Computed values

## tetragonal P42/nmc Hf0.5Zr0.5O2 with Y and W substituting 12.5% and 6.25% of the cations, respectively, no applied stress, one SQS realization with cell contents Hf13Zr13Y4W2O64
PBEsol results
remark: not checked against measurements; the tetragonal cell is distorted, and is tetragonal only on average
shortest edge of the pseudocubic cell: 5.073 Å
middle edge of the pseudocubic cell: 5.119 Å
longest edge of the pseudocubic cell: 5.250 Å